{"compound": "AuAg4Sn", "space_group": "Amm2, No. 38", "system": "(0 1 0)-oriented surface, 9.2 Å slab", "method": "MACE-MPA-0 (machine-learned potential)", "specific surface energy [J m-2]": 0.64}